Calculated properties

1. B7P4Sb3 (space group R3m, no. 160): PET-OMAD-S (machine-learned potential) cell volume per atom 14.1 Å^3/atom